According to DFT-r2SCAN, the (10-10) surface of Mg3Pd4Al2 (P-3m1) (11.3 Å film) has a workfunction of 3.87 eV.
At the WC level, Cu2ZnGeTe4 (I-4, no. 82) shows a calculated energy gap of 0.00 eV.
According to vdW-DF-C09, an Al dopant on a Cd site (Al_Cd) in ordered Cd0.5Zn0.5O (Cmmm, no. 65) (sublattice concentration 1/8) (remark: doubtful: it includes the strain energy of another functional's geometry) has an energy of substitution of -4.06 eV.
At the SCAN level, a Pb dopant on an In site (Pb_In) (site 2 of 3) in In3Al4As5Sb2 (Cm, no. 8) (sublattice concentration 1/9) (remark: doubtful: it includes the strain energy of another functional's geometry) shows an energy of substitution of 1.47 eV.
According to DFT-PBEsol, Pb2Cd2Sn4Te7S (Cm) has a volume per atom of 30.1 Å³/atom.
At the DFT-PBEsol level, the (110) surface of Cs2TaBr2I4 (C2/m) (12.9 Å film) shows a calculated energy gap of 0.00 eV.
According to DFT-r2SCAN, YZrBi (I4/mmm, no. 139) has a volume per atom of 26.6 Å³/atom.
At the DFT (LDA) level, a Se dopant on a P site (Se_P) in Cd2GeSiP4 (I-4, no. 82) (sublattice concentration 1/20) shows a calculated largest gap near EF of 0.978 eV and a calculated occupied-unoccupied gap of 0.000 eV.
At the AK13 level, a vanadium dopant on a U site in K2UO4 (I4/mmm, no. 139) (V doping level: 20%) shows a M_tot per cell of 1 μ_B and a largest local spin magnetic moment μ_spin of 0.107 μ_B.
At the MGGAC level, Mo substituting for V in Nb2V3Al (R-3m) (1 in 12) shows a mean density of states in a window of roughly ±0.4 eV centred on EF of 0.985 states/eV per atom.
At the DFT-HSE06 level, the (001) surface of SiN2 (Pa-3) (8.9 Å film) shows an average distance from each atom to its closest neighbor of 1.586 angstrom, a z_max − z_min of the slab's atomic positions of 7.499 angstrom and a minimum nearest-neighbour distance of 1.448 angstrom.
At the rVV10 level, SiGe3S8 (P1) shows a GH of 9.22 GPa, an aggregate Young's modulus Y (VRH) of 23.79 GPa, a highest Gamma-point phonon wavenumber of the calculated cell of 518.8 cm^-1, a mixing enthalpy with respect to P21/c SiS2 and P21/c GeS2 of 0.853 meV atom⁻¹ and a ν_VRH of 0.290.